DFT results

At the r2SCAN meta-GGA level, the v_Si-Ge_Si associate in low quartz (SiO2) (defect charge of 0) shows a q_Bader(O) for one atom 1.0 Å from the defect center of -1.42 e, a q_Bader(O) for one atom 1.7 Å from the defect center of -0.05 e, a 2-atom average of the O net atomic charge (Bader) at 2.1 Å from the defect center of -0.80 e, a q_Bader(Si) for one atom 2.5 Å from the defect center of 3.25 e, a q_Bader(O) for one atom 2.9 Å from the defect center of -1.44 e and a q_Bader(O) for one atom 3.0 Å from the defect center of -1.45 e.